Calculated properties

Ge–Si bond cleavage in GeH3-SiH3 (SiGe cluster model) by HF2⁻ and NH4⁺ in aqueous solution, 3 additional explicit water molecules, 1 M preassociated etchant, direct pathway without adduct formation | r²SCAN-D4/SMD//B3LYP-D4 (remark: this method missed its lab check) | Gibbs energy of the reactant complex relative to the separated reactants (25 °C) 31.7 kJ/mol | Gibbs energy of the transition state relative to the separated reactants (Ge-F forms, Ge-Si breaks and H transfer, 25 °C) 158.0 kJ/mol | Gibbs energy of the product complex relative to the separated reactants (25 °C) 22.3 kJ/mol
alpha-quartz SiO2 [P3_221, #154], V_O-C_O associate, M_tot = 1 μ_B at q = -1, M_tot = 0 μ_B at q = -2 | DD-r²SCAN (remark: such values missed their lab check) | vertical emission energy if radiative (electron capture at charge -1) 0.76 eV | vertical photoionization energy (electron release from charge -2) 3.96 eV | vertical emission energy if radiative (hole capture at charge -2) 6.62 eV | vertical photoionization energy (hole release from charge -1) 9.82 eV
the gas-phase oxidative addition Rh(EtCp) + CH3OH → RhH(CH3O)(EtCp) | transition-state theory with Eckart tunneling on ωB97M-V//ωB97X-D3(BJ) (remark: this method missed its lab check on rates; needs a change of spin, so may be far slower; another path, which needs no crossing of spins, may set the rate; may be far slower at low pressure) | log10 of the reaction probability per collision (100 °C, singlet path, high-pressure limit) -8.1 | log10 of the reaction probability per collision (200 °C, singlet path, high-pressure limit) -7.9 | log10 of the reaction probability per collision (300 °C, singlet path, high-pressure limit) -7.6 | log10 of the reaction probability per collision (400 °C, singlet path, high-pressure limit) -7.5
amorphous In-Ga-Zn oxide (In:Ga:Zn = 2:1:2), Zn atom (bonded to 4 O at 1.91 to 2.02 Å) (the 3rd highest in coupling of 3 such), defect-free, quenched sample 6 | HSE06 on r²SCAN geometries (remark: such values missed their lab check; a learned potential made the glass) | quadrupole coupling C_Q of ⁶⁷Zn -19.7 MHz
reaction H2* → 2 H* on Al/Sc-terminated Al3Sc(111) precovered with 4.3 N(CH3)2 per nm², periodic surface cell of 1.16 square nanometres | optB88-vdW//rev-vdW-DF2 (remark: the same calculation in rev-vdW-DF2 missed its lab check on clean surfaces' barriers; it binds differently on the clean surface) | energy of the transition state less that on the clean surface, both relative to the gas 0.02 eV
alpha-quartz GeO2 [P3_121, #152], V_O-F_O associate, charge 0, spin 1/2, about C1 symmetry, nucleus: O with 2 Ge at 1.73 to 1.79 Å, 1.79 Å from the atom with the most spin | HSE06 (remark: this charge is never the stable one) | principal ¹⁷O hyperfine value (smallest in size) -51.3 MHz | principal ¹⁷O hyperfine value (middle in size) -51.6 MHz | principal ¹⁷O hyperfine value (largest in size) -77.6 MHz | core-polarization part of the isotropic ¹⁷O hyperfine coupling 5.96 MHz
amorphous SiO2 capped with amorphous HfO2, Si atom (bonded to 4 O at 1.59 to 1.71 Å; 3.8 Å from the defect's centre; 0.9 Å into the amorphous SiO2 from the interface) at interstitial O (charge 0; 0.7 Å into the amorphous SiO2 from the interface) in a stack | HSE06 (remark: one small model of the interface; includes a wider rearrangement of the stack; atoms move off their sites) | intrinsic-atomic-orbital (IAO) charge of Si (ground state) 1.74 e
Langmuir–Hinshelwood step from Ir(acac)3* and O* to Ir(CH3C(O)CHC(CH2)O)(acac)2* and OH* on Ir(100), acac: acetylacetonate | RPBE//rev-vdW-DF2 (remark: this method puts whole depositions too far uphill) | reaction energy (each species adsorbed separately) -0.31 eV
3C-SiC, V_Si-Sn_Si associate, most stable configuration on the diffusion path | DD-r²SCAN (remark: not checked against measurements) | lowest principal value of the elastic dipole (positive if it expands the crystal) (charge +1, Fermi level at the valence band top) -17.9 eV | middle principal value of the elastic dipole (positive if it expands the crystal) (charge +1, Fermi level at the valence band top) -6.3 eV | highest principal value of the elastic dipole (positive if it expands the crystal) (charge +1, Fermi level at the valence band top) 15.7 eV
CoSi2 [Fm-3m, #225], Ag randomly substituted for Co, c = 5.8/100 per lattice site, or 17% relative to Co sites only | LDA on PBEsol geometries | density of states at the Fermi level 0.28 states/(eV atom)
amorphous InGaZnO4 with 6.9 OH per nm², band of the O-H stretch of weakly hydrogen-bonded OH bonded to two Zn (one mode per cell) at the reacting site after the step O-H* + O-AlCl2* → (O)2AlCl* + HCl (earlier: AlCl3 monomer binds at O-H and loses Cl as HCl), 1.2 nm² cell | PBEsol (remark: not checked against measurements; one small patch, and a learned potential made the glass; other bonds also changed, which the equation doesn't show; the product may have lower forms; rough, from few k-points) | infrared intensity (per cell, summed over both in-plane directions) 66 km/mol
gas-phase oxidative addition of Si2H6 to RuH2(PF3)3 to form RuH2(SiH3)2(PF3)3 | ωB97X-D3(BJ) (remark: an atom bridges the metal and another atom in the product; the path may end in a higher isomer of the product) | Si-Si distance (broken bond, in the product) 4.67 Å | Si-Si Mayer bond order (broken bond, in the product) 0.00 | Ru-Si distance (shorter new bond in the product) 2.43 Å | Ru-Si Mayer bond order (shorter new bond in the product) 0.83 | Ru-Si distance (longer new bond in the product) 2.49 Å | Ru-Si Mayer bond order (longer new bond in the product) 0.61
amorphous Ga-Zn oxide (Ga:Zn = 1:2), Zn atom (bonded to 3 O; to 4 O without the defect; 2.36 Å from the defect) at an O vacancy holding two H (charge +2; as one H on metal and a hydroxyl; the missing O was bonded to 4 Zn; nearest metals Zn at 1.8 Å, Zn at 1.9 Å, Zn at 2.1 Å, Zn at 2.4 Å and Zn at 3.4 Å) | r2SCAN (remark: such values missed their lab check; a learned potential made the glass) | quadrupole coupling C_Q of ⁶⁷Zn 46.3 MHz | field-gradient asymmetry η 0.60
Si2N2O [Cmc2_1, #36], O_N-B_Si associate, charge +1, spin 1/2, about C1 symmetry, nucleus: O with 2 Si at 1.61 to 1.66 Å, 2.73 Å from the atom with the most spin | HSE06 | isotropic ¹⁷O hyperfine coupling a -8.64 MHz | axial ¹⁷O hyperfine coupling b (A∥ = a + 2b) -3.98 MHz | quadrupole coupling eQVzz/h of ¹⁷O -5.53 MHz | field-gradient asymmetry η 0.19 | net spin on the atom (in its Voronoi cell) 0.020 electrons | net s spin on the atom (in its PAW sphere) 0.001 electrons
HCOOH* on dmpd-precovered Ru(0001) (1.3 dmpd/nm²), 1.59 nm² cell, dmpd: 2,4-dimethylpentadienyl | RPBE//rev-vdW-DF2 (remark: the same calculation in rev-vdW-DF2 missed its lab check on clean surfaces; the clean surface's cell may differ in width) | change in adsorption energy from the clean surface (positive if weaker) 0.09 eV
alpha-Ga2O3, Ir_Ga | DD-RSH-CAM (remark: spin-orbit coupling matters here, and is left out; less sure for a partly filled d or f shell; the host's gap may be too wide) | transition level above valence band (+3/+2) 1.39 eV | transition level below conduction band (+3/+2) 4.50 eV | transition level above valence band (+2/+1) 2.10 eV | transition level below conduction band (+2/+1) 3.79 eV | transition level above valence band (+1/0) 3.10 eV | transition level below conduction band (+1/0) 2.79 eV; vs experiment: Ga2O3 (C2/m): defect level below the conduction band 2.25 eV (single crystal, for Ir, deep donor, Ir3+/Ir4+, Ga(II) site, optical threshold, photoinduced IR absorption)